First-principles data

adsorbed Ru(PF3)5 on Ru(0001) with preadsorbed H at 7.5 atoms/nm², lateral cell area: 1.59 nm² / rev-vdW-DF2 / net charge of the adsorbed species by Bader analysis: -0.09 e / adsorption-induced work function change: -0.13 eV / highest-frequency harmonic mode of the adsorbate: 908 cm-1